Simulation summary

crystal & functional & remark & reaction energy (electronic) [eV] & ΔG at 200 °C with each gas at 1 bar [eV] & ΔG at 300 °C with each gas at 1 bar [eV] & ΔG at 400 °C with each gas at 1 bar [eV] \\
\hline
the reaction Ti(C6H6)2(g) + 3/2 [AlI3]2(g) + 9/2 H2(g) → Al3Ti(s) + 2 C6H6(g) + 9 HI(g) & r²SCAN+rVV10//rev-vdW-DF2 & this method missed its lab check, putting depositions too far uphill & 8.68 & 5.62 & 5.04 & 4.48 \\